First-principles data

| Crystal | Symmetry | System | Theory | Remark | Result |
|---|---|---|---|---|---|
| diamond cubic Si | Fd-3m | N on Si's site, net spin 1 μB at charge 0 and 0 μB at charge -1 | DD-r²SCAN | from an extrapolated curve; such barriers missed their lab check, and real ones can be far lower | classical barrier for hole capture at charge state -1 (configuration-coordinate diagram) 0.38 eV |
| ZnGaInO<sub>4</sub> | No. 10 | Se incorporated on the O sublattice (Se<sub>O</sub>), cations ordered, O site, first shell of 1 Ga + 3 In with mean distance 2.15 Å, m<sub>tot</sub> = 0 μB at q = +6 and 1 μB at q = +5, metastable (not lowest-energy) state at q = +6 | r2SCAN | it has rearranged away from the named sites; the same atoms are lower as another defect; one charge is never the lowest (negative U); an unsure charge correction; one vibration describes it poorly; one charge would lose its carrier to a band; from an extrapolated curve; such barriers missed their lab check, and real ones can be far lower | E<sub>b</sub>,n (classical, CC diagram, q = +6 before capture) 0.00 eV; Marcus barrier for electron capture in charge state +6 0.00 eV; ΔE<sub>b</sub> for h⁺ capture (Marcus), initial charge state +5 0.71 eV |
| beta-Si<sub>3</sub>N<sub>4</sub> | - | H at an interstitial site (H<sub>i</sub>), total spin moment of 0 μB in the +1 charge state and 1 μB in the 0 charge state, with a metastable structure in the +1 charge state | DD-r²SCAN | a lower electronic state was found; one charge is never the lowest (negative U); one vibration describes it poorly; from an extrapolated curve; such barriers missed their lab check, and real ones can be far lower | E<sub>b</sub>,n (classical, CC diagram, q = +1 before capture) 0.01 eV; Marcus barrier for electron capture in charge state +1 0.03 eV; ΔE<sub>b</sub> for h⁺ capture (Marcus), initial charge state 0 0.01 eV |
| m-HfO<sub>2</sub> | - | Ag at an interstitial site (Ag<sub>i</sub>), spin magnetic moments of 0 and 1 μB in charge states +3 and +2, respectively | DD-r²SCAN | the host also self-traps holes; such barriers missed their lab check, and real ones can be far lower | classical barrier for hole capture at charge state +2 (configuration-coordinate diagram) 0.03 eV; ΔE<sub>b</sub> for h⁺ capture (Marcus), initial charge state +2 0.02 eV |